According to r²SCAN, Ti₄SiN₃ in P6₃/mmc (anion: N) has a hydrolysis reaction energy ΔE for NH₃ generation of -1.24 eV per H₂O. At the r²SCAN level, CaTaN₂ in R3̄m (anion: N) shows a hydrolysis reaction energy ΔE for NH₃ generation of -1.88 eV per H₂O.